{"compound": "short-circuited HfN(111)/AlN(0001)/HfN(111) capacitor with a wurtzite film and N-terminated electrodes", "system": "tFE = 8 cation layers, HfN (rock salt) strained to the FE, abrupt interfaces, single domain", "method": "RPBE on r2SCAN+rVV10 geometries", "remark": "the same calculation in HSE06 missed its lab check", "electron barrier (interface that the polarization points away from) [eV]": 0.81, "electron barrier (interface that the polarization points toward) [eV]": 2.38, "hole barrier (interface that the polarization points away from) [eV]": 3.57, "hole barrier (interface that the polarization points toward) [eV]": 2.00}
{"compound": "a-SiO₂ in the dried state (surface concentration of free OH: 1.4/nm²) with Si sites that are strained and exposed", "system": "reaction SiH3Cl → SiH3* + Cl*, cell footprint 1.45 nm²", "method": "optB88-vdW//r2SCAN+rVV10", "remark": "r2SCAN+rVV10 missed its lab check on barriers; one patch of a glass that a learned potential made; the slab has a lower form", "activation barrier (from the adsorbed state) [eV]": 0.64, "transition-state energy (relative to the separated reactants) [eV]": 0.09}
{"compound": "Mo substituting for Al at the Σ3 (111)[11̄0] symmetric tilt grain boundary in RuAl with the CsCl structure", "system": "substitutional at the most compressed Al site, one solute per 0.62 nm²", "method": "r2SCAN meta-GGA", "remark": "not checked against measurements", "segregation energy from a substitutional site in bulk RuAl (negative if bound) [eV]": 0.51}
{"compound": "gaseous MoF5(SH)⁺", "system": "doublet, rearranged, cation of: pentafluoro(sulfanyl)molybdenum", "method": "ωB97X-D3(BJ)", "zero-point energy [eV]": 0.615, "lowest harmonic wavenumber [cm-1]": 35, "highest harmonic wavenumber [cm-1]": 2674}
{"compound": "SiFN(CH3)2 adsorbed on Si-terminated CoSi2(111)", "method": "optB88-vdW//rev-vdW-DF2", "remark": "the same calculation in rev-vdW-DF2 missed its lab check", "formation energy (against CH4(g), NH3(g), SiH4(g), HF(g) and H2(g)) [eV]": -0.87}
{"compound": "dissociation of adsorbed MoOI₂ into MoI₂* and O* on Si-terminated Mo₃Si(110)", "method": "rev-vdW-DF2", "remark": "the saddle has no imaginary mode on a rigid slab", "Mo-O distance in the transition state (breaking bond) [Å]": 2.15, "net Bader charge on the adsorbate in the transition state [e]": -1.39, "zero-point correction to the forward barrier [eV]": -0.02}
{"compound": "rutile GeO2", "space_group": "P42/mnm", "system": "Zr on Ge's site, charge 0, atom: Ge with 6 O at 1.86 to 1.92 Å, 2.9 Å from the defect", "method": "r2SCAN meta-GGA", "Bader charge of Ge (ground state) [e]": 2.60, "change in the Bader charge of Ge (from the perfect crystal) [e]": 0.02}
{"compound": "amorphous InGaZnO4 of low density (5.24 g/cm³)", "system": "O atom (bonded to 1 In and 2 Ga; 3.16 Å from the defect) at an O vacancy (charge 0; the missing O was bonded to 2 In and 2 Zn; nearest metals In at 1.7 Å, Zn at 1.9 Å, In at 2.1 Å, Zn at 2.1 Å and Ga at 3.4 Å)", "method": "r2SCAN meta-GGA", "remark": "not checked against measurements; a learned potential made the glass; with the core hole its sign may differ", "initial-state O 1s binding-energy shift (relative to its element's mean in the defect-free film) [eV]": -0.18, "initial-state O 1s binding-energy shift (relative to the same atom without the defect) [eV]": -0.19}
{"compound": "clean α-Al₂O₃(0001)", "system": "surface O atom (bonded to 2 Al, and to Si of the adsorbate; 0.4 Å above the adsorbate-free surface's top heavy atom) beside intact adsorbed SiHCl3, 0.73 nm⁻² coverage", "method": "r2SCAN ΔSCF on r2SCAN+rVV10 geometries", "remark": "its lab check passed, but had no case like this; at best metastable, as a reacted form is lower; a bond of the surface opens", "core-level O 1s binding energy (from the vacuum level of the adsorbate-free surface, calibrated to one measured line) [eV]": 537.25, "core-level O 1s binding-energy shift (relative to the substrate's own line) [eV]": 1.91, "initial-state part of the O 1s shift (relative to the substrate's own line) [eV]": 1.86, "final-state (screening) part of the O 1s shift (relative to the substrate's own line) [eV]": 0.05}
{"compound": "amorphous In-Ga-O with In:Ga = 1:5", "system": "Ga atom (bonded to 4 O; 3.37 Å from the defect) at an O vacancy holding one H (charge -1; as H on metal; the missing O was bonded to 3 Ga; nearest metals Ga at 1.9 Å, Ga at 2.0 Å, Ga at 2.6 Å, Ga at 3.2 Å and Ga at 3.4 Å)", "method": "r2SCAN meta-GGA", "remark": "not checked against measurements; a learned potential made the glass; metals trap two of the electrons, and in HSE06 such forms are almost never as stable as charge +1; without the cell's charged background, about 0.2 eV higher per unit of positive charge; with the core hole its sign may differ", "initial-state Ga 1s binding-energy shift (relative to its element's mean in the defect-free film) [eV]": -0.22, "initial-state Ga 1s binding-energy shift (relative to the same atom without the defect) [eV]": -0.08}
{"compound": "gas-phase reaction Ru(CO)4(NMe3) → Ru(CO)4 + NMe3", "method": "a collision-limit estimate on r2SCAN-D4//PBE0-D3(BJ)", "remark": "not checked against measurements", "log10 of an upper bound on the high-pressure rate constant in s⁻¹ (200 °C)": 7.4, "log10 of an upper bound on the high-pressure rate constant in s⁻¹ (300 °C)": 9.5, "log10 of an upper bound on the high-pressure rate constant in s⁻¹ (400 °C)": 11.0}
{"compound": "SiClF on Si-terminated RhSi(011) in the MnP structure, indexed with b < a < c", "method": "r2SCAN+rVV10//rev-vdW-DF2", "remark": "the same calculation in rev-vdW-DF2 missed its lab check", "formation energy (against HF(g), SiH4(g), HCl(g) and H2(g)) [eV]": -3.40}
{"compound": "[TaCl₂(OH)₄]- in aqueous media", "system": "octahedral, S = 0", "method": "ωB97M-V/SMD//B3LYP-D4 with no outer waters", "Wiberg bond order from Ta to Cl": 0.54, "lowest Wiberg bond order from Ta to hydroxide": 0.87, "highest Wiberg bond order from Ta to hydroxide": 0.89}
{"compound": "polar orthorhombic (Pca21) Hf₀.₅Zr₀.₅O₂ with Ge on 6.25% of the cation sites", "system": "(001)-oriented film, ε = +2% (biaxial), one Hf₁₅Zr₁₅Ge₂O₆₄ special quasirandom structure, monodomain, x1 along the long cell axis, x3 along P referenced to fluorite", "method": "r2SCAN+rVV10", "remark": "not checked against measurements", "elastic constant C44 [GPa]": 79, "elastic constant C55 [GPa]": 31, "elastic constant C66 [GPa]": 78}
{"compound": "pair of bare W(110) and, as its reference, amorphous HfO₂ with 6.7 OH/nm²", "system": "initial uptake of MoO2Cl2 after the inhibitor acetylacetone (enol) (100 Pa; a layer with a one-molecule gap in each cell wherever it stays), 10 Pa precursor partial pressure", "method": "transition-state theory on optB88-vdW//r2SCAN+rVV10 (no better than guessing on published processes)", "remark": "r2SCAN+rVV10 missed its lab check on sticking probabilities; first steps on ideal surfaces, not a film's selectivity; one patch of a glass that a learned potential made; this approach missed its lab check on selectivity; uptake on HfO2 is rough; uptake on W(110) may be too high", "log10 of the uptake rate on W(110) over that on HfO2 (250 °C)": 0.0}
{"compound": "amorphous In-Ga-Zn-O (In:Ga:Zn = 2:1:2)", "system": "In atom (bonded to 4 O; 3.49 Å from the defect) at an O vacancy (charge 0; the missing O was bonded to 1 In, 1 Ga and 1 Zn; nearest metals Ga at 1.6 Å, Zn at 1.6 Å, In at 2.0 Å, In at 3.5 Å and Ga at 3.6 Å)", "method": "LAK on r2SCAN geometries", "remark": "such values missed their lab check, which had only other elements; a learned potential made the glass", "quadrupole coupling C_Q of ¹¹⁵In [MHz]": 316}